Calculated properties

Formula, Symmetry, System, Functional, Remark, ¹⁸¹Ta anisotropic hyperfine parameter b (A∥ = a + 2b) [MHz]
monoclinic ZrO2, P21/c, "Ta on Zr's site next to interstitial H, charge -1, spin 1/2, about C1 symmetry, nucleus: Ta with 1 H at 1.81 Å and 7 O at 2.07 to 2.32 Å, part of the defect and with the most spin", HSE06 hybrid DFT, "transition-metal guests' couplings missed their lab check; the orbital term is left out, and may be large; the isotropic part lacks core polarization; in a test radical the isotropic part was over 25% off the all-electron value", -67.2
monoclinic HfO2, P21/c, "Al on Hf's site next to Ta on Hf's site, charge +1, spin 1/2, about C1 symmetry, nucleus: Ta with 7 O at 1.95 to 2.24 Å, part of the defect, 4.04 Å from the atom with the most spin", r2SCAN on HSE06 geometries, "transition-metal guests' couplings missed their lab check; a lower, rearranged state exists; the isotropic part lacks core polarization; in a test radical the isotropic part was over 25% off the all-electron value", 0.27